First-principles data

Within DFT-PBEsol, AlBiFe2O6 [R3] (at the lattice parameters of TiBiFe2O6) is found to have a largest atomic spin magnetic moment of 3.693 μ_B.